First-principles data

The neutral V_I defect (site 2 of 2) in trigonal Sn3Br2I4 (P-3m1) (supercell size: 36 atoms) was studied in r²SCAN, where its computed widest gap near the Fermi level equals 0.448 eV and its computed gap between filled and empty levels equals 0.229 eV.

The neutral In_Sc defect (site 2 of 2) in monoclinic Sc3In3Ga2N8 (C2/m) (supercell size: 48 atoms) was studied in PBE0, where its computed widest gap near the Fermi level equals 3.111 eV and its computed gap between filled and empty levels equals 3.111 eV.